First-principles data

formula & space group & theory & remark & E$_f$ [eV atom⁻¹] \\
\hline
Pd2Tl3 & P-3m1 & optB88-vdW & - & -0.10 \\
BaYTe2 & R-3m & HSE & doubtful: it includes the strain energy of another functional's geometry & -1.77 \\
trigonal RhLiCs$_2$Br$_6$ & P$\bar{3}$m1 & r²SCAN & - & -1.56 \\
monoclinic Mg$_3$CaH$_4$N$_4$ & P2 & r²SCAN & - & -0.74 \\
rhombohedral FeLa$_2$KO$_6$ & R$\bar{3}$ & GGA-PBEsol & - & -2.37 \\
monoclinic Ta$_4$Hf & C2/m & MACE-MPA-0 (machine-learned potential) & - & 0.07 \\
tetragonal Al$_4$ScSb$_5$ & I$\bar{4}$ & r2SCAN+SOC & - & -0.31 \\
tetragonal Ga$_7$NAs$_6$ & I$\bar{4}$m2 & HSE & doubtful: it includes the strain energy of another functional's geometry & -0.33 \\
trigonal Ga$_3$InPSb$_3$ & P3m1 & MS-B86bl & doubtful: it includes the strain energy of another functional's geometry & -0.08 \\
tetragonal TiAgLiMgSe$_4$ & I$\bar{4}$ & GGA-PBEsol & - & -0.89 \\
Ta2Nb3N5 & P-6m2 & GGA-PBEsol & - & -1.33 \\
monoclinic CsCl$_2$ & C2/m & PET-OMAD-S (machine-learned potential) & - & -1.43 \\